DFT results

crystal  symmetry  case  method  remark  result
a-SiO₂ with 4.1 OH groups per nm² after chemisorption of Ru(PhEt)(Et-chd) at a surface O-H site to form O-Ru(PhEt)(Et-chd·H)*  -  reaction Ru(PhEt)(Et-chd·H)* + H2 → RuH(PhEt)* + Et-chd·H2, 1.45 nm² of surface per supercell  rev-vdW-DF2//r2SCAN+rVV10  not checked against measurements; a higher saddle may lie on the way; a lower path may exist; one patch of a glass that a learned potential made; the precursor's own reaction is doubtful; the slab has a lower form  Ea from the adsorbed state 0.84 eV; transition-state energy relative to the separated reactants 0.76 eV
gaseous Mn(MeCp)(CO)3⁺  -  doublet, cation of: tricarbonyl(methylcyclopentadienyl)manganese  ωB97X-D3(BJ)  -  energy of zero-point vibrations 3.797 eV
SiHN(CH₃)₂ adsorbate on CoSi₂(111), Si-terminated  -  -  r2SCAN+rVV10//rev-vdW-DF2  the same calculation in rev-vdW-DF2 missed its lab check  formation energy referenced to gas-phase CH₄, NH₃, SiH₄ and H₂ 0.26 eV
In-Ga-Zn oxide (amorphous, 1:1:4 metal atomic ratio)  -  Zn atom (bonded to 4 O at 1.90 to 2.02 Å), non-defective cell, melt-quench realization 1  HSE06 on r2SCAN geometries  such values missed their lab check; a learned potential made the glass  QCC C_Q for Zn-67 -18.6 MHz
m-hafnia  -  aluminum incorporated on the hafnium sublattice paired with an oxygen monovacancy, charge 0, spin 1/2, on the O site with 3 Hf at a mean 2.08 Å, about C1 symmetry, nucleus: O with 3 Hf at 2.05 to 2.13 Å, 4.51 Å from the atom with the most spin  r2SCAN on HSE06 geometries  in a test radical the isotropic part was over 25% off the all-electron value  isotropic ¹⁷O hyperfine constant A_iso -15.2 MHz; oxygen-17 anisotropic hyperfine constant b, defined by A∥ = a + 2b -4.45 MHz
T-phase (P42/nmc) ZrO₂ (101) film with 2 layers of metal ions and vacuum on both sides  -  indexed using lattice constants 3.6 × 3.6 × 5.2 Å, uncoated, variable-cell relaxation in plane, as-cut area basis  LDA on r2SCAN+rVV10 geometries  not checked against measurements; the film left that phase as it relaxed, and what it became depends on the search  surface excess energy per unit area relative to the parent crystal, averaged over both sides 0.921 J m⁻²; excess energy over the monoclinic bulk crystal (space group P21/c) 708.1 meV per cation; abs. face-to-face vacuum-level offset 0.00 eV
nitrogen-doped SiGe (F-43m) with a dopant concentration of 2.2×10²⁰ atoms/cm³ (0.926% of the silicon replaced)  -  periodically doped ordered alloy, neutral impurities, r2SCAN cell parameters from before doping, excluding SOC  TASK on r2SCAN geometries  not checked against measurements  doping-induced shift ΔE of the lowest sublevel of the split CB edge for minority-spin electrons -0.003 eV; share of the minority-spin CBM spectral weight carried by the lowest split level 49 %; ΔE on doping, 2nd-lowest split CBM level (minority spin) 0.043 eV; spectral weight of the 2nd-lowest sublevel of the split CB edge for minority spin 45 %
single Ru adatom on Pb-substituted Mo(110) (Pb in 1/4 of the top layer)  -  -  r2SCAN+rVV10  the adatom is metastable, as it's lower once it enters or rearranges the surface; the added element's arrangement is assumed  nearest-neighbor Mo distance at the lowest-energy site 2.44 Å; vertical distance above the outermost atom of the clean surface, at the minimum-energy site 0.93 Å; Bader charge in the ground-state adsorption site -0.57 e; Hirshfeld spin moment (absolute value) of the adsorbed atom at its global-minimum adsorption site 0.34 μB
a 2-atom Ta cluster on bare θ-TaN(0001), ending in Ta  -  lowest form found, unreacted with the surface  PBEsol  the same calculation in r2SCAN+rVV10 missed its lab check  binding energy per atom relative to isolated adatoms (positive = bound) 0.58 eV; energy required to detach a single atom from the cluster onto the bare surface as an isolated adatom 1.16 eV; excess energy per atom relative to the bulk metal 1.00 eV; mean adsorption energy per atom relative to free atoms (positive = exothermic) 7.93 eV
gas-phase dissociative ionization e⁻ + GaCl3(py) → GaCl3 + pyridine⁺ + 2 e⁻  -  py: pyridine  PBE0-D3(BJ)//ωB97X-D3(BJ)  not checked against measurements  thermodynamic threshold energy at 0 K 10.43 eV
pristine RuAl (110) facet  -  surface Ru atom (bonded to H, 6 Al and 4 Ru; level with the adsorbate-free surface's top heavy atom; one of 2 alike) beside reacted H2S (split into S (on Al and Ru) and 2 × H (on Ru)), coverage 1.00 × 10¹⁴ cm⁻²  RPBE ΔSCF on r2SCAN+rVV10 geometries  its lab check passed, but had no case like this; other products may be lower  Ru 3d5/2 CLS relative to the substrate component -0.03 eV
the gas-phase ion-pair formation e⁻ + RhCl2 → RhCl⁺ + Cl⁻ + e⁻  -  -  B2GP-PLYP-D3(BJ)//ωB97X-D3(BJ)  not checked against measurements  thermodynamic threshold energy at 0 K 8.53 eV
gaseous AlF2I⁻  -  doublet, anion of: difluoroiodoaluminium  ωB97X-D3(BJ)  -  ω_harm (mode 1 of 6, numbered by increasing wavenumber) 126 1/cm; ω_harm (mode 2 of 6, numbered by increasing wavenumber) 148 1/cm; ω_harm (mode 3 of 6, numbered by increasing wavenumber) 259 1/cm; ω_harm (mode 4 of 6, numbered by increasing wavenumber) 311 1/cm; ω_harm (mode 5 of 6, numbered by increasing wavenumber) 683 1/cm; ω_harm (mode 6 of 6, numbered by increasing wavenumber) 762 1/cm
a-InGaZnO₄ (cooling rate 3 K/ps)  -  O atom (neighbours Ga at 1.79 Å (which has 3 O), In at 2.08 Å (6 O), Zn at 2.30 Å (5 O); 3.08 Å from the defect) at an O vacancy (charge +1; the missing O was bonded to 2 In, 1 Ga and 1 Zn; nearest metals Ga at 1.6 Å, Zn at 2.0 Å, In at 2.1 Å, In at 2.5 Å and Zn at 3.3 Å)  LAK on r2SCAN geometries  a learned potential made the glass; this form is never the stable one in HSE06  s-channel spin population in the atom's projector augmented-wave sphere 0.002 electrons; p component of the local spin magnetization in the PAW sphere 0.072 electrons
bare silicon (001) surface with a 2×1 reconstruction  -  band of the As-H stretch of AsH2 bonded to Ge (the higher in wavenumber of 2 such; one mode per cell) at the reacting site after the step AsH3(g) → AsH2* + H* (at neighbouring atoms of two dimers in one row (bare Ge and bare Ge)), computational cell 2.4 nm² in area  PBEsol  the product may have lower forms  mean length of the bonds involved in the stretch 1.537 Å
zinc oxide (ZnO)  P6₃mc  (0001) intrinsic stacking fault with ...ABABCBCB... stacking, 2×10²⁰ h⁺/cm³ in the valence band  r²SCAN  -  dilatation normal to the fault plane 0.01 Å
antiperovskite Sc₃InC  -  cell and coordinates from the r²SCAN meta-GGA  HSE06 + Boltzmann transport with a constant mean free path  not checked against measurements; its Fermi surface is small, so slight doping could change this greatly  [ρ(B) − ρ(0)]/ρ(0) (orbital, B ⊥ J, mean of three axes, Bλ = 100 T nm) 5.0 %; [ρ(B) − ρ(0)]/ρ(0) (orbital, B ⊥ J, mean of three axes, Bλ = 1000 T nm) 210 %; longitudinal orbital MR (three-axis average, field × mean free path = 100 T nm) 1.2 %; longitudinal orbital MR (three-axis average, field × mean free path = 1000 T nm) 10 %
HCl/GaN(101̄0) (3.0 molecules nm⁻² adsorbed on the clean surface)  -  removal of one surface atom as NH3(g), periodic surface cell, 0.99 nm² in area  rev-vdW-DF2//r2SCAN+rVV10  not checked against measurements; an upper bound  E_removal (easiest site found, any ligands from the surface) 5.52 eV
pair of neutral S and La atoms in vacuum  -  lowest electronic state identified  scalar-relativistic r2SCAN  -  energy separation of the two lowest-lying electronic configurations found at an internuclear distance of 1.3 Å 0.16 eV; energy separation of the two lowest-lying electronic configurations found at an internuclear distance of 1.4 Å 0.28 eV; energy separation of the two lowest-lying electronic configurations found at an internuclear distance of 1.5 Å 0.06 eV; energy separation of the two lowest-lying electronic configurations found at an internuclear distance of 1.6 Å 0.38 eV; energy separation of the two lowest-lying electronic configurations found at an internuclear distance of 1.8 Å 0.71 eV; energy separation of the two lowest-lying electronic configurations found at an internuclear distance of 2 Å 0.70 eV
organosilicate glass (SiCOH) with one methyl group to three Si (modelled as Si30C10O55H30)  -  reaction Si-O + HCl → Si-Cl + H-O of one molecule with one Si-O bond, at one 1.63 Å bond picked as typical, with the attacked Si bonded to 3 O and 1 C, and the leaving O to 2 Si at an angle of 144° to the bond  transition-state theory on r2SCAN+rVV10  not checked against measurements; the glass is a bond-switching model; the highest of 2 saddles; no tunnelling or back reaction  decadic logarithm of the kinetic prefactor in s⁻¹ with the zero-point vibrational term at 25 °C 11.6; log10 of the first-order rate constant in s⁻¹ at 400 °C for a molecule adjacent to the bond 2.0; log10 per-bond rate (s⁻¹, equilibrated with 1 bar of gas, 400 °C) -7.9; decadic logarithm of the kinetic prefactor in s⁻¹ with the zero-point vibrational term at 400 °C 12.2; log10 of the first-order rate constant in s⁻¹ at 900 °C for a molecule adjacent to the bond 6.6; log10 per-bond rate (s⁻¹, equilibrated with 1 bar of gas, 900 °C) -2.1
In-Ga-Zn oxide (amorphous, 3:1:2 metal atomic ratio)  -  In atom (bonded to 5 O; to 6 O without the defect; 2.45 Å from the defect) at an O vacancy (charge +2; the missing O was bonded to 4 In; nearest metals In at 2.0 Å, In at 2.3 Å, In at 2.4 Å, In at 2.4 Å and Ga at 3.3 Å)  r²SCAN  such values missed their lab check, which had only other elements; a learned potential made the glass; includes a lasting rearrangement of the glass  ¹¹⁵In quadrupolar coupling constant C_Q 178 MHz; quadrupolar asymmetry parameter ηQ 0.73
gas-phase reaction PH2(hmds) → PH + SiMe3(NHSiMe3)  -  hmds: bis(trimethylsilyl)amido  r2SCAN-D4//PBE0-D3(BJ)  not checked against measurements  molar enthalpy of reaction, Δ_rH_m, at 298 K 188.4 kJ mol⁻¹
titanium nitride (TiN)  Fm3̄m  neutral titanium monovacancy, element-rich limits at μi = μi(pure element) or where a vacancy formation energy reaches zero, other compounds neglected  RPBE on r2SCAN geometries  not checked against measurements  E_f (Ti-rich) 1.76 eV; E_f (N-rich) 0.00 eV
C2H6 adsorbed on Si-terminated tetragonal WSi2(112)  -  -  rev-vdW-DF2  this method missed its lab check  E_ads (negative if bound) -0.24 eV; E_f (vs. CH₄(g), H₂(g)) 0.48 eV